According to PET-OMat, in a cluster expansion on structures that the potential relaxed and DFT didn't, Nd7B8C8TeSeS3 in Aea2, No. 41 (pair: Se Te) has a proportion of antisites at 1000 K predicted by a cluster expansion of machine learning interatomic potential energies of 50 % and an energy of ordering from the cluster expansion of a machine-learned force field of 1 meV atom⁻¹.